## aqueous cleavage of the Ge-O bond of GeH(GeH3)2-OH (a cluster model of germanium) by HF with H3O⁺, extra explicit H2O: 3, etchant: 1 mol/L, preassociated, mechanism: associative
ωB97M-V/C-PCM//B3LYP-D4 results
remark: this method missed its lab check; a structure keeps a stray imaginary mode
G_rel of the Ge–F bond-forming, H-transfer transition state TS1 (25 °C, zero at separated reactants): 24.8 kJ mol⁻¹

## Si–O bond cleavage in Si(OH)₃-OHf(OH)₃ (hafnium silicate cluster model) by HF with H₃O⁺ in aqueous solution, extra explicit H2O: 3, etchant: 1 mol/L, preassociated, mechanism: associative
r2SCAN-D4/SMD//B3LYP-D4 results
remark: this method missed its lab check; a structure keeps a stray imaginary mode; includes the metal's uptake of water; the metal may hold too few waters; forms with a further bridge, which can be much lower, were left out
G_rel of the Si–F bond-forming, H-transfer transition state TS1 (25 °C, zero at separated reactants): -46.2 kJ mol⁻¹

## aqueous cleavage of the Si-Si bond of Si(OSiH3)2(SiH3)-SiH3 (a cluster model of silicon under its native oxide) by F⁻, microsolvated by 3 extra waters, 1 mol/L etchant, associative route
LC-ωPBE-D3(BJ)/SMD//B3LYP-D4 results
remark: this method missed its lab check; no saddle was found, so a constrained structure stands in for it
ΔG‡(TS1) vs. separated reactants (Si–F formation, 25 °C): 74.3 kJ mol⁻¹

## the aqueous cleavage of the Ge-Si bond of Ge(OSiH3)3-SiH3 (a cluster model of SiGe under its native oxide) by OH⁻, 3 further explicit waters, etchant at 1 mol/L, associative path
PBE0-D3(BJ)/SMD//B3LYP-D4 results
remark: this method missed its lab check; in ωB97M-V/SMD it lies below a neighboring minimum, so is no barrier from that side
G_rel of the Ge–O bond-forming, H-transfer transition state TS1 (25 °C, zero at separated reactants): 39.1 kJ mol⁻¹

## the aqueous cleavage of the Si-F bond of Si(SiH3)3-F (a cluster model of silicon after a halogen's etch) by OH⁻, no further explicit waters, etchant at 1 mol/L, associative path
ωB97M-V/SMD//B3LYP-D4 results
remark: this method missed its lab check; no saddle was found, so a constrained structure stands in for it; with so few waters the separated reactants lie too high, so the etchant seems too reactive
ΔG‡(TS1) vs. separated reactants (Si–O formation, 25 °C): 20.2 kJ mol⁻¹

## the aqueous cleavage of the Si-N bond of Si(NH2)3-NHSiH3 (a cluster model of silicon nitride) by HF with H3PO4, 3 further explicit waters, etchant at 1 mol/L, its parts already together, associative path
LC-ωPBE-D3(BJ)/SMD//B3LYP-D4 results
remark: this method missed its lab check; the vibrations don't confirm a saddle
ΔG‡(TS1) vs. separated reactants (Si–F formation, 25 °C): 2.2 kJ mol⁻¹

## the aqueous cleavage of the Si-Cl bond of SiH3-Cl by acid hydrolysis with H3O⁺, 3 further explicit waters, etchant at 1 mol/L, associative path
DLPNO-CCSD(T)/CBS//B3LYP-D4 plus ωB97M-V/SMD solvation results
remark: this method missed its lab check; no saddle was found, so a constrained structure stands in for it; probably too high, as the hydronium must stay beside the bond
ΔG‡(TS1) vs. separated reactants (Si–O formation, 25 °C): 53.0 kJ mol⁻¹

## the aqueous cleavage of the Si-O bond of Si(OSiH3)2(OH)-OSiH3 (a cluster model of SiO2) by acetic acid, 3 further explicit waters, etchant at 1 mol/L, associative path
ωB97M-V/SMD//B3LYP-D4 results
remark: this method missed its lab check; in ωB97M-V/SMD it lies below a neighboring minimum, so is no barrier from that side
first transition-state Gibbs energy referenced to infinitely separated reactants (silicon–oxygen bond formation and 2 hydrogen transfers, 25 °C): 73.1 kJ mol⁻¹
Gibbs free energy change from the isolated reactants to the second transition state (hydrogen transfer) at 25 °C: 72.4 kJ mol⁻¹

## SiH₂(OH)–GeH₃ + H2O (aqueous Si–Ge cleavage, SiGe cluster model), associative pathway in pure water, 3 extra explicit H2O
DLPNO-CCSD(T)/CBS//B3LYP-D4 plus ωB97M-V/SMD solvation results
remark: this method missed its lab check; in ωB97M-V/SMD it lies below a neighboring minimum, so is no barrier from that side
first transition-state Gibbs energy referenced to infinitely separated reactants (silicon–oxygen bond formation and 2 hydrogen transfers, 25 °C): 92.8 kJ mol⁻¹
free energy of the second transition state (Si–Ge bond breaking) relative to the isolated reactants at 25 °C: 92.2 kJ mol⁻¹

## the aqueous cleavage of the Si-O bond of Si(CH(CH3)2)(OH)2-OSiH3 (a cluster model of a low-k film or a silane's monolayer) by acid hydrolysis with H3O⁺, 3 further explicit waters, etchant at 1 mol/L, associative path
ωB97M-V/C-PCM//B3LYP-D4 results
remark: this method missed its lab check; in ωB97M-V/SMD it lies below a neighboring minimum, so is no barrier from that side; probably too high, as the hydronium must stay beside the bond
first transition-state Gibbs energy referenced to infinitely separated reactants (silicon–oxygen bond formation and 2 hydrogen transfers, 25 °C): 97.1 kJ mol⁻¹
G_rel of transition state 2 (H transfer and Si–O bond rupture, 25 °C, zero at the isolated reactants): 91.2 kJ mol⁻¹

## oxidation of the Si–Ge bond in the SiGe cluster model Si(GeH₃)₂(OH)-GeH₃ by H₂O₂ in aqueous solution, microsolvated by 3 additional H2O, c(etchant) = 1 mol/L, oxidation in multiple steps
ωB97M-V/C-PCM//B3LYP-D4 results
remark: this method missed its lab check; in ωB97M-V/SMD it lies below a neighboring minimum, so is no barrier from that side
G_rel of the Si–O bond-forming, H-transfer transition state TS1 (25 °C, zero at separated reactants): 76.6 kJ mol⁻¹

## the aqueous cleavage of the B-F bond of [B(OH)F2-F]⁻ by water, 3 further explicit waters, in pure water, dissociative path
DLPNO-CCSD(T)/CBS//B3LYP-D4 plus ωB97M-V/SMD solvation results
remark: this method missed its lab check; no saddle was found, so a constrained structure stands in for it
Gibbs energy of the first transition state relative to the separated reactants (B-F breaks, 25 °C): 95.0 kJ/mol